First-principles data

r²SCAN predicts that half-Heusler PbNiTi has a formation enthalpy of -0.31 eV per atom.
MS1 predicts that YSeCl in Pmmn, #59 (remark: doubtful: it includes the strain energy of another functional's geometry) has a formation enthalpy of -2.23 eV per atom.
r²SCAN predicts that CsIF2 in P63/mmc, #194 has a formation enthalpy of -2.09 eV per atom.
r²SCAN gives LiZrCoPb intermetallic in P4222, #93 a formation enthalpy of -0.11 eV per atom.
GGA-PBEsol gives KCN5O2 in Cc, #9 a formation enthalpy of -0.26 eV per atom.
SCAN gives TiMoS2Se2 in P-6m2, #187 (remark: doubtful: it includes the strain energy of another functional's geometry) a formation enthalpy of -1.02 eV per atom.
GGA-PBEsol predicts that Rh3Au in Cmmm has a formation enthalpy of 0.18 eV per atom.
revTPSS gives Zr2Cu3AgSi4 in C222 (remark: doubtful: it includes the strain energy of another functional's geometry) a formation enthalpy of -0.46 eV per atom.